Simulation summary

1. (NO2)NbF6 in Cmmm: r²SCAN+rVV10 formation energy -2.30 eV/atom
2. ScS in P63/mmc: r²SCAN+rVV10 bulk modulus 108 GPa